First-principles data

r2SCAN gives Ba2PdAl4Si3 [P-4m2, No. 115] a resistivity × MFP, worst axis of 116 ×10⁻¹⁶ Ω m².
r2SCAN predicts that Li2Mg6Au [P-3m1, No. 164] has a resistivity × MFP, worst axis of 14.6 ×10⁻¹⁶ Ω m².
r2SCAN gives Sc7Ir2Te2 [Imm2] a resistivity × MFP, worst axis of 226 ×10⁻¹⁶ Ω m².
r2SCAN gives TaMn3 [R-3m, No. 166] a resistivity × MFP, worst axis of 34.1 ×10⁻¹⁶ Ω m².
r2SCAN gives Au2GeTe [R-3m, No. 166] a resistivity × MFP, worst axis of 10.4 ×10⁻¹⁶ Ω m².
r2SCAN+rVV10 predicts that CsTlAgCl4 [Cmcm, No. 63] has a resistivity × MFP, worst axis of 528 ×10⁻¹⁶ Ω m².
r2SCAN predicts that CoRuIr6 [P4/mmm, No. 123] has a resistivity × MFP, worst axis of 9.39 ×10⁻¹⁶ Ω m².
r2SCAN+rVV10 gives CoPd2Te6 [C2/m, No. 12] a resistivity × MFP, worst axis of 33.1 ×10⁻¹⁶ Ω m².